Crystal, Space group, System, Theory, Remark, E_form [eV atom⁻¹], experimental value
Sr2ZrGeO6, Amm2, -, MACE-MPA-0 (machine-learned potential), -, -2.85, -
Hg2ZnS2Se, P3m1, -, GGA-PBE, doubtful, -0.31, -
Ta2Nb2C3, I4/mmm, -, LDA, doubtful: it includes the strain energy of another functional's geometry, -0.65, -
Na2TaAsO6, R-3, -, GGA-PBE, -, -1.98, -
BiVSe4, Cmmm, -, r²SCAN+rVV10, doubtful: it includes the strain energy of another functional's geometry, -0.32, -
AuAl, Pm-3m, -, GGA-PBEsol, -, -0.29, AuAl (phase not stated): formation enthalpy -18.5 kcal/mol (298 K)
ZrSnS4, -, 2D form, LDA, doubtful: it includes the strain energy of another functional's geometry, -0.98, -
ordered Sn0.5Ge0.5O, Imma, -, LDA, doubtful: it includes the strain energy of another functional's geometry, -1.43, -
Li3CaMnN3, R-3, -, r²SCAN, doubtful: it includes the strain energy of another functional's geometry, -0.85, -
BaAl2HfO6, R32, -, r²SCAN, doubtful: it includes the strain energy of another functional's geometry, -3.17, -
Sr2PbSnO6, Fm-3m, -, GGA-PBEsol, -, -1.98, -
HfNbO4, P2_1/m, -, SevenNet-l3i5 (machine-learned potential), doubtful: it relaxed to a cell whose proportions differ from the given one's by over 8%, -2.91, -